Computed values

crystal	symmetry	system	theory	remark	energy relative to the Pm order with 22% unlike pairs [meV/atom]
ordered GeS0.5Se0.25Te0.25	Pm	67% unlike-species pairs, Pm ordering	PET-OMat-S (machine-learned potential)	doubtful: it includes the strain energy of another functional's geometry	0.226